{"formula": "monoclinic ordered Cd0.75Hg0.25Se", "sg": "Pm", "case": "neutral vacant Se site (site 3 of 4), 32-atom simulation cell, with respect to the elemental phases", "xc": "BEEF-vdW", "remark": "doubtful: it includes the strain energy of another functional's geometry", "energy of formation [eV]": 1.19}